First-principles data

[r²SCAN+SOC] ScRh3 (Pm-3m), (111) surface, 6.7 Å film: theoretical band gap = 0.0 eV
[vdW-DF-C09] Au2Zn3Sn2 (P63/mmc, no. 194): density of states within about 0.4 eV of the Fermi level = 0.320 states/eV per atom
[PBEsol] In3AsSb2 (P1, no. 1), neutral Sb on the In site (Sb_In) (next to 3 As, 2 In and 1 Sb), 36-atom supercell: mean outward shift of the defect site's first shell of neighbours = 0.011 Å, largest shift of a host atom = 0.158 Å
[PBEsol] Hf5In2 (C2/m), (100) surface, 18.9 Å film: density of states within about 0.2 eV of the Fermi level = 1.009 states/eV per atom